Computed values

Calculations on Mn substituting for Ga (site 1 of 2) in hexagonal Ga2S3 (P61) (1 in 12) with MACE-MPA-0 (machine-learned potential) yield a substitutional energy of 0.9 eV. With r2SCAN+SOC, we obtain for platinum-site tungsten in fluorite-type PtSn2 (site fraction 1/8) (remark: doubtful) a substitutional energy of 3.2 eV. With DFT (PBEsol), we obtain for tin-site antimony (site 2 of 2) in Ge5 Sn1 (P1) (site fraction 1/6) a substitutional energy of 0.5 eV. Calculations on sodium-site lead in Cs1 H3 Na2 (Immm) (site fraction 1/18) with mBEEF (remark: doubtful: it includes the strain energy of another functional's geometry) yield a substitutional energy of 2.6 eV. Calculations on titanium-site silver in ordered Hf0.6Ti0.4C (C2/m) (site fraction 1/6) with DFT (PBEsol) yield a substitutional energy of 7.0 eV. With GAM, we obtain for palladium-site zinc (8-fold site) in Ba1 Pd5 (P6/mmm) (site fraction 1/30) (remark: doubtful: it includes the strain energy of another functional's geometry) a substitutional energy of -1.0 eV. Calculations on Zn substituting for Si in Sc4SiAsS2 (P2/m) (1 in 4) with DFT (PBEsol) yield a substitutional energy of 1.3 eV. Calculations on gold-site zinc in Au2 Mn1 Pd9 (P4/mmm) (site fraction 1/4) with hybrid DFT (HSE06) yield a substitutional energy of -1.4 eV. With DFT (LDA), we obtain for scandium-site tantalum in B2 Rh5 Sc2 Ti1 (P4/mbm) (site fraction 1/8) (remark: doubtful: it includes the strain energy of another functional's geometry) a substitutional energy of 1.8 eV. Calculations on hafnium-site tantalum (14-fold site) in B1 Ge2 Hf6 (P31m) (site fraction 1/18) with DFT (PBEsol) yield a substitutional energy of 0.0 eV. With DFT (PBEsol), we obtain for aluminum-site cadmium in Al1 O6 Y3 (Cmc2_1) (site fraction 1/4) a substitutional energy of 7.0 eV. Calculations on selenium-site phosphorus (next to 1 Ta and 2 W) in Nb1 Se8 Ta2 W1 (Pmm2) (site fraction 1/16) with r2SCAN+rVV10 yield a substitutional energy of 1.3 eV.